{"compound": "Nb₃Au₂", "space_group": "I4/mmm, no. 139", "system": "Pb-on-Au substitution, 1 in 10", "method": "AM05", "density of states N(E) averaged over approximately EF ± 0.4 eV [states/eV per atom]": 0.596}
{"compound": "TaNiGe", "space_group": "P-62m", "system": "neutral Ni-on-Ge antisite (next to 6 Ni and 3 Ta), 27-atom cell", "method": "r²SCAN", "density of states N(E) averaged over approximately EF ± 0.4 eV [states/eV per atom]": 0.578}
{"compound": "WPt2", "space_group": "Immm", "system": "Y substituting for Pt, 1 in 18", "method": "r²SCAN", "density of states N(E) averaged over approximately EF ± 0.4 eV [states/eV per atom]": 0.573}
{"compound": "La₄Si₃", "space_group": "I4̄3d, no. 220", "system": "Ca-on-La substitution, 6.25% Ca", "method": "MS0", "remark": "doubtful", "density of states N(E) averaged over approximately EF ± 0.4 eV [states/eV per atom]": 0.533}
{"compound": "TaVMo₆", "space_group": "P4/mmm, no. 123", "system": "Nb-on-Ta substitution, 1 in 4", "method": "PBEsol", "density of states N(E) averaged over approximately EF ± 0.4 eV [states/eV per atom]": 0.535}
{"compound": "1T-ZrTe₂", "space_group": "P3̄m1, no. 164", "system": "Ba-on-Zr substitution, 1 in 9", "method": "TM", "density of states N(E) averaged over approximately EF ± 0.4 eV [states/eV per atom]": 0.337}
{"compound": "La₂Pt₄InSi₃", "space_group": "P4̄m2, no. 115", "system": "neutral Pt monovacancy (site 2 of 3), 30-atom cell", "method": "HSE06", "density of states N(E) averaged over approximately EF ± 0.4 eV [states/eV per atom]": 0.389}
{"compound": "Mn3Pd12Sb", "space_group": "P4/mmm", "system": "neutral Mn vacancy (site 1 of 2), 32-atom cell", "method": "r2SCAN+rVV10", "density of states N(E) averaged over approximately EF ± 0.4 eV [states/eV per atom]": 0.716, "spin polarisation in the vicinity of the Fermi level [%]": -9.93, "net magnetic moment of the simulation cell (spin only) [μB]": 25.92, "highest spin moment of any atom [μB]": 4.312}
{"compound": "YAg₂Si₂", "space_group": "I4/mmm, no. 139", "method": "optB88-vdW", "density of states N(E) averaged over approximately EF ± 0.4 eV [states/eV per atom]": 0.241}
{"compound": "RuNi2Al3", "space_group": "P-3m1", "system": "neutral Ni vacancy, 36-atom cell", "method": "r²SCAN", "density of states N(E) averaged over approximately EF ± 0.4 eV [states/eV per atom]": 0.441}
{"compound": "VCr₂Mn₃", "space_group": "P4/mmm, no. 123", "system": "Mo-on-Cr substitution, 1 in 8", "method": "PBEsol", "density of states N(E) averaged over approximately EF ± 0.4 eV [states/eV per atom]": 1.299}
{"compound": "L12 TiIr3", "space_group": "Pm-3m", "system": "Y substituting for Ti, 1 in 8", "method": "r²SCAN", "density of states N(E) averaged over approximately EF ± 0.4 eV [states/eV per atom]": 0.751}